{"formula": "ZnMgS2", "sg": "P-4m2, #115", "xc": "DFT-HSE06", "remark": "doubtful: it includes the strain energy of another functional's geometry", "energy of mixing from ZnS and MgS in the F-43m structure [meV/atom]": 9.597}